DFT results

Crystal & Symmetry & System & Functional & Remark & Result \\
\hline
SrSiO3 & Pna21 & Sb substituting for Si, 1 in 8 & MACE-MPA-0 (machine-learned potential) & - & substitutional energy 6.1 eV \\
B11 TiAg & - & Ta$_\text{Ti}$, 1/16 substitution & r²SCAN & - & substitutional energy 0.5 eV \\
LaYCu2Si2 & P-3m1 & (11-20) surface, 8.3 Å film & HSE12s+SOC & doubtful: it includes the strain energy of another functional's geometry & surface energy σ 1.4 J/m^2 \\
(0001)-oriented Fe$_{4}$Co$_{3}$ surface & R-3m & 11.3 Å thick film & r²SCAN & - & density of states within about 0.2 eV of the Fermi energy 0.407 states/eV per atom; spin polarization P close to the Fermi level -45.17 %; largest atomic spin magnetic moment 3.265 Bohr magnetons \\